Calculated properties

cubic AsGa by PBEsol0 => theoretical band gap 1.35 eV [measured: band gap = 1.42 eV (cubic, direct)]
monoclinic GeNiPtSi (space group Pm, #6), +1.5% uniaxial strain along [010] by PET-OMat-S (machine-learned potential) => volume 14.3 Å³/atom